Li2S in P42/mnm / PBE0@PBE / calculated bandgap energy 4.5 eV
ordered Y3In0.5Ga0.5C in Fm-3m / DFT (LDA) / calculated bandgap energy 0.0 eV
AlBN2 in Pmn21 / PBE0@PBE / calculated bandgap energy 6.2 eV
HfSnSiGeO8 in Imm2 / HSE06@PBE / calculated bandgap energy 3.8 eV
Ba2SbTaO6 in Fm-3m, at 10 GPa / DFT-r2SCAN / calculated bandgap energy 1.6 eV
Hf3Co3GeSi2 in P-62m, on the lattice of Ti3Co3GeSi2 / WC / calculated bandgap energy 0.0 eV
ordered In0.5Al0.5P0.5As0.5 in P3m1, -2.4% (0001) biaxial strain / DFT-PBE / calculated bandgap energy 0.6 eV
As4P3Cl3 in Pc, +2.25% equibiaxial strain in (001), other strain components zero / PBE+D3(BJ) / calculated bandgap energy 0.7 eV
LuScO3 in I4/mcm, lattice fixed to that of BiScO3 / DFT-HSE06 / calculated bandgap energy 3.7 eV
ordered In0.2Ga0.6Al0.2P in R3m / DFT-PBEsol / calculated bandgap energy 1.2 eV
Ba3SrNb2O9 in P-3m1, -1.5% (0001) biaxial strain / SCAN / calculated bandgap energy 3.4 eV
CuPtAsI in P3m1 / DFT-PBE / calculated bandgap energy 0.0 eV
D022 VNi3, uniaxially strained by +1% along [001] / DFT-PBEsol / calculated bandgap energy 0.0 eV
IrAs in P6_3/mmc, lattice fixed to that of CoAs / DFT-PBEsol / calculated bandgap energy 0.0 eV
Sn3Pb3Si2 in P3m1, uniaxially strained by -1% along [1-100] / DFT-PBE / calculated bandgap energy 0.0 eV
MgSnO3 in R32 / HSEsol / calculated bandgap energy 3.9 eV; vs lab value: MgSnO3 (phase not stated): optical gap = 3.38 eV (film, direct allowed, spray-deposited from 1:1 Mg:Sn solution, annealed at 500 C, Tauc plot)